InGa2N2As in I-4m2; RPBE+D3; electronic DOS in a window of about ±0.2 eV centered on the Fermi energy: 0.116 states/eV per atom
WSSe in P-3m1, -1.2% uniaxial strain along [1-100]; PBE+D3(BJ); lowest optical phonon frequency at Γ (imaginary shown as negative): 27.87 cm^-1
ScGa2Al2N5 in R3m, at 2.5 GPa; DFT-PBEsol; computed direct band gap: 2.666 eV
tin monoxide, nanosheet, -2% biaxial strain in its plane; SevenNet-l3i5 (machine-learned potential); energy relative to the unstrained structure: 6.970 meV/atom; average in-plane stress σ2D (+ tensile, − compressive): -1.535 N/m